Within r²SCAN, double perovskite Cs2NaInCl6 (at the lattice parameters of Cs2AgInCl6) is found to have a lowest Γ-point phonon frequency excluding acoustic modes (imaginary reported as negative) of 41.66 1/cm.
Within DFT-LDA, hexagonal lanthanum niobium silicide LaNbSi3 in P6_3/mmc, #194 is found to have an E_form of -0.70 eV/atom.